Simulation summary

* 3C-SiC (F-43m) with V on 3.12% of the Si sites (1.5×10²¹ cm⁻³), periodic array of neutral dopants, at the undoped r2SCAN lattice, site symmetry -42m, no spin-orbit coupling: LAK on r²SCAN geometries (remark: not checked against measurements; another form is close in energy, and other methods may prefer it) calculated mean energy of the second-lowest majority-spin V d level in the gap (above the valence band edge) 2.17 eV, calculated bottom of the second-lowest majority-spin V d level in the gap (above the valence band edge) 2.08 eV, calculated top of the second-lowest majority-spin V d level in the gap (above the valence band edge) 2.22 eV, filling of the second-lowest majority-spin V d level in the gap 0.0 %, share on V of the second-lowest majority-spin V d level in the gap 85 %